compound; system; functional; remark; result
amorphous In-Ga-Zn-O (In:Ga:Zn = 3:1:1); "In atom (neighbours O at 2.08, 2.12, 2.22 and 2.33 Å; nearest metal Zn at 3.25 Å; 2.24 Å from the defect) with the most spin in its sphere at an O vacancy (charge +1; the missing O was bonded to 4 In; nearest metals In at 2.2 Å, In at 2.2 Å, In at 2.3 Å, In at 2.3 Å and Ga at 3.8 Å)"; HSE06 on r2SCAN geometries; "not checked against measurements; a learned potential made the glass; it may ionize in a larger cell; this method's Ga and In couplings were 30 to 70% too small in two measured radicals; the isotropic part lacks core polarization; this form is never the stable one in HSE06"; "isotropic hyperfine constant A_iso of ¹¹⁵In 4110 MHz; ¹¹⁵In HFCC (smallest-magnitude principal component) 4013 MHz; middle eigenvalue of the In-115 hyperfine matrix (ordered by magnitude) 4017 MHz; principal hyperfine parameter A_ii of ¹¹⁵In (largest in magnitude) 4300 MHz"
a-In-Zn-O (cation ratio In:Zn = 1:2); metal with the most spin at an O vacancy (charge +1); LAK on r2SCAN geometries; "not checked against measurements; a learned potential made the glass; the isotropic part lacks core polarization; such forms are almost never the stable ones; most sites may ionize in a larger cell; some sites aren't minima in HSE06"; "isotropic ¹¹⁵In hyperfine coupling (mean over 12 sites where that is In) 2232 MHz; ¹¹⁵In isotropic hyperfine parameter a_iso (lower end of the range over 12 sites where that metal is In) 1192 MHz; isotropic hyperfine coupling constant (hfcc) of indium-115, maximum for the 12 sites in which that atom is indium 3681 MHz; scatter (1σ) of the isotropic ¹¹⁵In hyperfine coupling (over 12 sites where that is In) 666 MHz"